DFT results

M06-SX predicts that ordered Cs0.5Rb0.5Na2As0.25P0.75 in Fmm2 (remark: doubtful: it includes the strain energy of another functional's geometry) has a mixing energy relative to CsRbNa4As2 and CsRbNa4P2 in the Pmm2 structure of 0.126 meV/atom.